cubic BeZn3Te4 (P-43m) was studied in r2SCAN, where its shear modulus equals 28 GPa and its Young's modulus equals 72 GPa.

Within r²SCAN+U, Nd4V5Si4O22 (P-1) is found to have a shear modulus of 82 GPa and a Young's modulus of 211 GPa.

Within r²SCAN+rVV10, cubic Pb3La4 (I-43d) is found to have a net magnetic moment of 0.00 μB per atom.

Within RPBE, the (010) facet of orthorhombic ordered Mg0.25Zn0.75O (Pmc2_1) (remark: on (010), next to O and Zn) is found to have a barrier to splitting gaseous H2 in RPBE of 0.361 eV, a transition-state energy for splitting H2 in RPBE of 0.36 eV and an energy of H2's fragments side by side in RPBE of -0.17 eV.

Within PBEsol, Ba3Au3Zn2 (Cmcm) is found to have a formation energy of -0.54 eV per atom.

Within r²SCAN+rVV10, orthorhombic ordered Cs0.5K0.5PbCl3 (Amm2) (anion: Cl) is found to have an energy of hydrolysis to HCl of 0.71 eV per H₂O.

trigonal Co24U16Si7 (P-3m1) (no spin) was studied in r2SCAN, where its density equals 13.74 g/cm³, its cohesive energy equals 5.26 eV/atom and its states at Fermi level equals 1.624 per eV per atom.

tetragonal Ga2Ag (P4/mmm) was studied in r²SCAN+rVV10, where its calculated band gap equals 0.00 eV.

triclinic WHf7O16 (P1) was studied in r²SCAN0, where its density equals 10.33 g/cm³ and its energy above competing phases equals 28 meV/atom.

cubic Ru2TaTi (Fm-3m) (compare: mixture) was studied in RPBE against the same mixture relaxed again, where its energy in RPBE above the mixture of its competing phases equals 24 meV per atom.

Within r2SCAN, orthorhombic SrBiO5N (Cmcm) is found to have a shear modulus of 16 GPa and a Young's modulus of 42 GPa.

rhombohedral SnScO2 (R-3m) was studied in r2SCAN, where its formation energy equals -2.64 eV per atom.

Within r2SCAN, hexagonal Zn4NiLa (P-6m2) is found to have a volume of 17.0 Å³ per atom.

La3Ni3Ga (Cmcm) was studied in r2SCAN, where its volume equals 21.2 Å³ per atom.

Within r2SCAN, CaFe2As2 (I4/mmm) is found to have a density of 5.39 g/cm³, an energy above competing phases of 7 meV/atom, a cohesive energy of 4.01 eV/atom and a states at Fermi level of 0.11 per eV per atom.

Within r2SCAN, monoclinic FeMnB2 (P2_1/m) is found to have a shear modulus of 183 GPa and a Young's modulus of 436 GPa.